DFT results

According to DFT (PBEsol), PtAc₃ (space group P3̄m1) has a volume of 38.7 Å³ per atom. At the r2SCAN meta-GGA level, antifluorite Ca₂Si shows an effective mass of electrons of 0.49 m_0.